r2SCAN run on VWN2 (space group #31), +4.5% (001) biaxial strain finished: N(E) within ~0.2 eV of EF = 0.617 states/eV per atom, total energy per atom referenced to zero strain = 36.17 meV per atom, avg. in-plane stress (+ = tension) = 11.46 GPa
LDA run on ZrSSe, ultrathin sheet, both in-plane lattice constants changed by +2% (remark: without LO-TO splitting) finished: highest Γ-point phonon frequency = 312 1/cm